Computed values

| compound | symmetry | theory | hole conductivity effective mass (directional harmonic mean) [m0] |
|---|---|---|---|
| hexagonal KPZn | P-6m2 | PBEsol | 0.242 |